With LDA (VWN), we obtain for CsCl-type MnPd (under uniaxial strain of +1% in the [001] direction) a net magnetic moment μ of 0.00 μ_B/atom.
Calculations on ReS4V (P-3m1) with optB88-vdW yield a net magnetic moment μ of 0.06 μ_B/atom.
With DFT-PBE, we obtain for CoFe2Mn (R3m) (under biaxial strain of -1% in the (0001) plane) (remark: doubtful) a net magnetic moment μ of 0.89 μ_B/atom.
Calculations on MnPTe3 (C2/m) with DFT (LDA) yield a net magnetic moment μ of 0.00 μ_B/atom.
With optB88-vdW, we obtain for Cl6FeTi (R3) a net magnetic moment μ of 0.50 μ_B/atom.
With DFT (LDA), we obtain for Mn3WP2As2 (Pm) (+1.2% biaxial strain in the (001) plane) a net magnetic moment μ of 0.65 μ_B/atom.
Calculations on AgCrSeTe (R3m) (under biaxial strain of +3% in the (0001) plane) with DFT-PBE yield a net magnetic moment μ of 0.75 μ_B/atom.
With DFT-PBE, we obtain for CrVS4 (Cmmm) a net magnetic moment μ of 0.49 μ_B/atom.